DFT results

r²SCAN+rVV10 run on BaMo6Te3S3 in P-6 finished: interband ε2 (3 eV) = 14, interband ε2 (5 eV) = 11
r²SCAN+rVV10 run on Nb1 Te4 Ti1 in C2/m finished: interband ε2 (3 eV) = 8.9, interband ε2 (5 eV) = 7.5